When C3H6N7NaO2 [C2/c] is calculated with r2SCAN+rVV10, the energy separation between the two highest valence bands is 0.11 eV.

When monoclinic KV4O8 [C2/m] is calculated with r2SCAN+U, the mean K Bader volume is 18.0 Å3, the mean V Bader volume is 7.1 Å3 and the mean O Bader volume is 12.4 Å3.

We ran r2SCAN on orthorhombic NbW2 [Fmmm] and found that its density of states at the Fermi energy is 0.43 per eV per atom.

When monoclinic LiNb(PO4)2 [C2/m] is calculated with r2SCAN, the formation energy is -2.5 eV/atom.

We ran r2SCAN on MgPd3Ag [C2/c] and found that its mean Mg Bader volume is 5.6 Å3, its mean Pd Bader volume is 18.5 Å3 and its mean Ag Bader volume is 17.0 Å3.

We ran r2SCAN+rVV10 on rhombohedral C18H6Ca3O12 [R-3] and found that its theoretical E_g is 3.7 eV.

We ran r2SCAN on orthorhombic Nd3B2N4 [Immm] and found that its elastic stiffness constant C44 is 106 GPa, its elastic stiffness constant C55 is 72.1 GPa and its elastic stiffness constant C66 is 73.5 GPa.

When triclinic CsTlGeS3 [P-1] is calculated with r2SCAN+rVV10, the mean Bader charge on cesium atoms is 0.83 e, the mean Bader charge on thallium atoms is 0.61 e, the mean Bader charge on germanium atoms is 1.40 e and the mean Bader charge on sulfur atoms is -0.94 e.

When orthorhombic CaGaAs [Pnma] is calculated with r2SCAN, the mean Ca Bader volume is 14.5 Å3, the mean Ga Bader volume is 20.7 Å3 and the mean As Bader volume is 35.0 Å3.

When monoclinic Cr2USe6 [C2/m] is calculated with r2SCAN+rVV10, the Se 4p-band center vs. E_F (occupied states) is -2.35 eV.

We ran r2SCAN on tetragonal Ti2Pd2AlSb [I-42d] and found that its electron mass m* in the basal (ab) plane is 1.1 mₑ and its electron effective mass along [001] is 1.3 mₑ.

We ran r2SCAN on monoclinic Sr2Ag3Al [Cm] and found that its silver 4d occupation number per atom is 9.9, its Ag 4d-band center vs. E_F (occupied states) is -4.97 eV, its aluminum 3p occupation number per atom is 3.0 and its Al 3p-band center vs. E_F (occupied states) is -1.76 eV.

When cubic FrCdCl3 [Pm-3m] is calculated with r2SCAN+rVV10, the energy separation between the two highest valence bands is 0.00 eV.

When monoclinic LaCu6 is calculated with r2SCAN, the Im ε_inter at ħω = 0.5 eV is 108, the Im ε_inter at ħω = 0.75 eV is 71, the Im ε_inter at ħω = 1 eV is 48, the Im ε_inter at ħω = 1.25 eV is 31, the Im ε_inter at ħω = 1.5 eV is 24 and the Im ε_inter at ħω = 2 eV is 16.

When rhombohedral Ba2Mg12Ag5 [R-3m] is calculated with r2SCAN, the barium 5p occupation number per atom is 6.0, the Ba 5p-band center vs. E_F (occupied states) is -13.84 eV, the silver 4d occupation number per atom is 9.9 and the Ag 4d-band center vs. E_F (occupied states) is -5.14 eV.

When tetragonal InGa2Sn [P4/mmm] is calculated with r2SCAN, the magnitude of C_Q(Ga) is 7.20 MHz, the highest Ga NQR frequency is 3.68 MHz, the EFG V_zz (Sn) is -3.05 ×10²¹ V/m² and the EFG asymmetry parameter η at the Sn site is 0.00.

We ran HSE06 on rhombohedral Mn2InTaO6 [R3] and found that its size of the largest magnetic moment inside any manganese atomic sphere is 4.22 μB.

When Li2CuBr2Cl [Cmc21] is calculated with r2SCAN, the EFG V_zz (Li) is -0.027 ×10²¹ V/m², the EFG asymmetry parameter η at the Li site is 0.12, the magnitude of C_Q(Li) is 0.026 MHz, the highest Li NQR frequency is 0.013 MHz, the EFG V_zz (Cu) is -0.79 ×10²¹ V/m² and the EFG asymmetry parameter η at the Cu site is 0.37.

We ran r2SCAN on orthorhombic PuAlB4 [Pbam] and found that its density of states at the Fermi energy is 0.11 per eV per atom.

We ran r2SCAN+rVV10 on monoclinic RbSbCl6 [C2/c] and found that its hull distance is 0.0 meV/atom, its atomization energy per atom is 2.80 eV/atom, its crystal density is 3.19 g/cm³ and its formation energy per atom including spin-orbit coupling is -1.361 eV/atom.

We ran r2SCAN on monoclinic Sr2MgGa2 [C2/m] and found that its ρλ figure of merit along the worst transport axis is 39.8 ×10⁻¹⁶ Ω m².

When the 99Ru Mössbauer spectrum of Y2Ru3 [Cmce] is calculated with r2SCAN, the ⟨δ⟩ relative to Ru metal is 0.23 mm/s.

We ran r2SCAN+rVV10 on Sb2SeBr [R-3m] and found that its mean Bader charge on antimony atoms is 0.58 e, its mean Bader charge on selenium atoms is -0.63 e and its mean Bader charge on bromine atoms is -0.53 e.

When NbPt6Ag [P4/mmm] is calculated with r2SCAN, the mean Bader charge on niobium atoms is 1.77 e, the mean Bader charge on platinum atoms is -0.34 e and the mean Bader charge on silver atoms is 0.28 e.